Within LDA, a 4-layer stack of InSe in AbbA BccB CbbC BccB stacking (stacking written from the bottom layer up, anion sites capitalized) (remark: not checked against measurements) is found to have a separation of the closest atomic planes of layers 1 and 2 (numbered bottom to top) of 2.871 Å, a separation of the closest atomic planes of layers 2 and 3 (numbered bottom to top) of 2.949 Å and a separation of the closest atomic planes of layers 3 and 4 (numbered bottom to top) of 2.949 Å.
Al incorporated on the Hf sublattice (Al_Hf) in monoclinic ordered Hf₀.₅Zr₀.₅O₂ (Pc) (polar orthorhombic phase, Hf and Zr in alternate (001) planes, charge 0, spin 1/2, about C1 symmetry, nucleus: O with 1 Al at 1.97 Å, 1 Zr at 2.40 Å and 1 Hf at 2.44 Å, with the most spin) was studied in PBEsol on HSE06 geometries (remark: a lower, rearranged state exists), where its isotropic hyperfine interaction with the oxygen-17 nucleus equals -26.9 MHz, its oxygen-17 anisotropic hyperfine constant b, defined by A∥ = a + 2b equals -92.2 MHz, its ¹⁷O CQ equals -9.04 MHz and its atomic spin population (Voronoi partitioning) equals 0.619 electrons.
the Ta(110) slab with a single Sn-for-Ta substitution at 4.6 Å depth was studied in RPBE on rescaled rev-vdW-DF2 geometries (remark: the same calculation in rev-vdW-DF2 missed its lab check on pure metals), where its energy change on replacing one tantalum atom with tin (source: solid α-tin, sink: solid tantalum) equals -0.07 eV.
Ru growth on Ru(0001) by thermal ALD, half-cycle A: Ru(dmbd)(CO)₃, half-cycle B: HCHO (doses: 10 Pa for 2 s then 100 Pa for 10 s, with 5 s purges, dmbd: 2,3-dimethylbutadiene) was studied in a mean-field microkinetic model on optB88-vdW//rev-vdW-DF2 (worse than guessing on published processes) (remark: this model missed its lab check; the model has no sink for the precursor's carbon, so any that stays limits growth; no growth of Ru, with solid C favoured; that may be false, as this functional puts deposition too far uphill; the precursor alone deposits more if its residues can form a compound), where its net GPC (Ru, 400 °C) equals 0.084 atoms/nm².
the reaction Ti(CH3)2Cp2* → Ti(cyclo[CCHCHCHCH])(CH3)2(Cp)* + H* on Si-terminated TiSi(210) (axes b < c < a) was studied in optB88-vdW//rev-vdW-DF2 (remark: the same calculation in rev-vdW-DF2 missed its lab check), where its ETS − EIS, with the adsorbed reactant as initial state equals 1.22 eV and its apparent activation barrier, referenced to the gas-phase reactant equals 0.04 eV.
Within HSE06, O-site H (H_O) in an amorphous InGaZnO₄ model cooled at 270 K/ps (average for 4 sites, each surrounded by 2 In and 2 Zn, Fermi energy at the conduction band edge, chemical potentials set by ½O₂ and ½H₂) (remark: a learned potential made the glass; not checked against measurements) is found to have an E^f (q = +1) of 3.07 eV.
The reaction O-SiHCl2* + H2O → O-SiHCl(OH)* + HCl (co-reactant's ligand exchange; following O-H* + SiHCl3 → O-SiHCl2* + HCl; the grafted Si is bonded to one O of the surface) on α-cristobalite SiO₂(101) surface with a single-silanol density of 4.9 nm⁻² (A = 1.63 nm² per surface cell) was studied in ωB97M-V//r²SCAN+rVV10 with a CCSD(T) cluster correction (remark: not checked against measurements), where its precursor-state adsorption energy before reaction (negative = bound) equals -0.59 eV, its reaction energy with both reactants and products at infinite separation equals -0.41 eV, its reaction energy to the adsorbed product state, referenced to the separated reactants, before desorption equals -0.67 eV and its energy cost of desorbing the gaseous product from the surface equals 0.26 eV.
Within scalar-relativistic r²SCAN, an isolated Sr⁰–Mo⁰ atom pair (sign convention: + for a positive Mo end, state: lowest found) (remark: the basis may hold a barely bound electron too tightly) is found to have a dipole moment function μ(R) at R = 0.35 Å of -1.91 D.